Computed values

Q: What does rev-vdW-DF2 give for the step MoBr4* + Si* → MoBr3* + SiBr* on the Si-terminated (112) facet of the tetragonal phase of MoSi2 (remark: a lower path, on which other bonds change too, may exist)?
A: The Mo-Br distance in the transition state (breaking bond) is 3.08 Å, the Br-Si distance in the transition state (forming bond) is 2.42 Å, the magnitude of the transition state's imaginary frequency (rigid slab) is 41 cm-1, the net Bader charge on the adsorbate in the transition state is -0.79 e and the zero-point correction to the forward barrier is 0.00 eV.

Q: What does rev-vdW-DF2 give for the elementary step Mo(HBr)(NH)Br2* → Mo(NH)Br2* + HBr* on the Mo/N termination of β-Mo2N(001) (remark: the saddle has no imaginary mode on a rigid slab)?
A: The Mo-Br distance in the transition state (breaking bond) is 3.47 Å, the net Bader charge on the adsorbate in the transition state is -0.87 e and the zero-point correction to the forward barrier is -0.06 eV.

Task: estimate the rev-vdW-DF2 result for splitting of chemisorbed MoO2Br2 into adsorbed MoO2Br and a bromine adatom on Si-terminated Mo3Si(110) (remark: it probably has a faster way to split).
Answer: Mo-Br distance in the transition state (breaking bond) 4.01 Å, magnitude of the transition state's imaginary frequency (rigid slab) 34 cm-1, net Bader charge on the adsorbate in the transition state -2.49 e and zero-point correction to the forward barrier -0.03 eV